Computed values

With r2SCAN+rVV10, we obtain for Cs3Ba2US6 (C2/m) an electron effective mass of 5.80 m_e.

With r2SCAN+U, we obtain for quadruple perovskite Cr4Cu3LaO12 an electron effective mass of 4.20 m_e.

With r2SCAN+rVV10, we obtain for Cs3RbTl2H6 (P-3m1) an electron effective mass of 0.39 m_e.

With r2SCAN+rVV10, we obtain for C13H20BrNO2 (#2) an electron effective mass of 7.10 m_e.

With r2SCAN+rVV10, we obtain for Bi2K2NaSc (#72) an electron effective mass of 1.90 m_e.

With r2SCAN+U, we obtain for CrMnO4V (#74) an electron effective mass of 6.20 m_e.

Calculations on O4RbSTl (#63) with r2SCAN yield an electron effective mass of 0.60 m_e.

With r2SCAN+rVV10, we obtain for C2H5N9O (#14) an electron effective mass of 9.20 m_e.

Calculations on Ag2BiRb4Sb (#38) with r2SCAN+rVV10 yield an electron effective mass of 0.30 m_e.

Calculations on K2Ge(OH)6 (R-3) with r2SCAN yield an electron effective mass of 0.44 m_e.

With r2SCAN, we obtain for Ba3Ti4Nb4O21 (C2/c) an electron effective mass of 0.81 m_e.

Calculations on C8H34Al2N6O16P4 (#2) with r2SCAN+rVV10 yield an electron effective mass of 1.30 m_e.